formula & symmetry & functional & Os–neighbour distance averaged over the 8 closest atoms [Å] \\
\hline
V6CrOsRu4 & Immm & r²SCAN & 2.575 \\